DFT results

We ran rev-vdW-DF2 on HfN3NaZr in C2/m, #12 (remark: doubtful) and found that its average electron effective mass is 0.73 m0.
When Ag4C2O5S in Pm, #6 is calculated with GGA-PBEsol, the average electron effective mass is 1.00 m0.